Ga$_5$AlO$_9$ [P$\bar{3}$], (01$\bar{1}$2) face by r2SCAN+rVV10 => surface energy γ 1.82 J m⁻²
Ta$_2$VO$_6$ [I4$_1$/amd], (105) face by r²SCAN => surface energy γ 1.11 J m⁻²
Zr$_2$Ta$_2$W$_3$O$_2$ [I4/mmm], (110) face by r2SCAN+rVV10 => surface energy γ 2.92 J m⁻²
Cs3BiO [P31], (2-1-11) surface by r2SCAN+rVV10 (remark: may be polar) => surface energy γ 0.27 J m⁻²